Calculated properties

Crystal, Symmetry, Case, Theory, Remark, CBM depth below vacuum [eV], observed
2H-CuO2Sc, -, "(11-20) face, 4.8 Å thin film", PBEsol, -, 2.13, -
LaO8Si2Ta, No. 119, "(100) face, 6.9 Å thin film", PBE, -, 3.94, -
S4SnTi, No. 74, "(110) face, 7.6 Å thin film", PBE+rVV10L, -, 5.59, -
Ge-III, -, "(001) face, 3.6 Å layer with hydrogen surface passivation", PBE, "doubtful: the cells may differ in a second way, such as a distortion that only some of them made, so their differences needn't come from the stated change", 3.06, -
Hg2MgS3, No. 156, "(11-20) face, 4.1 Å thin film", LAK, -, 3.97, -
AlLaO3, No. 140, "(100) face, 8.1 Å thin film", HSE06@PBE, -, 1.74, -
NO2SrTa, No. 26, "(010) face, 17.2 Å thin film", PBEsol, -, 3.98, -
Ga4S2SeTe, No. 8, "2D form, layer count 2", PBEsol+D3(BJ), doubtful, 4.50, -
SSb8Se6Te5, -, 2D form, LDA, doubtful, 4.24, -
orthorhombic MgGeN2, Pna21, "(100) surface, 5.5 Å film", PBEsol, -, 3.43, -
AsGa2InSb2, No. 156, "(11-20) face, 6.6 Å thin film", PBE, -, 4.43, -
Cd5S3SeTe, No. 160, "(11-20) face, 8.5 Å thin film", PBE+D3(BJ), -, 4.15, -
Rb2Se3, Cmc21, "(110) surface, 12.5 Å film", PBEsol, -, 3.03, -
Ge2N2O, -, "(110)-cut slab, thickness ≈ 9 Å, Sb substituted for the outermost N", r2SCAN, -, 4.52, -
GaInSe2, No. 186, "2D form, 1 ML", LDA, doubtful, 4.35, -
BiSb3Te6, No. 8, "2D form, 1 ML", HSE06, -, 4.14, -
As2Ga3N, No. 44, "(100) face, 7.6 Å thin film", PBE, -, 4.03, -
AsGaInP, No. 160, "(11-20) face, 6.2 Å thin film", SCAN, -, 4.61, -
OS2Se3Sn3, -, 2D form, PBEsol, -, 4.99, -
Al2As2BGaSb2, No. 8, "(010) face, 4.0 Å thin film", PBEsol, -, 3.97, -
Br2Sr, No. 62, "(100) face, 5.8 Å thin film", PBE, -, 2.35, -
O2Ti, -, "(110)-cut slab, roughly 8 angstroms thick", PBE, -, 4.37, -
Cd2PS6Sb, -, 2D form, PBE, doubtful, 4.74, -
beta-cristobalite O2Si, No. 122, "(110) face, 10.7 Å thin film", revPBE+D3(BJ), -, 4.23, O2Si (amorphous): electron affinity = 0.9 eV (298 K)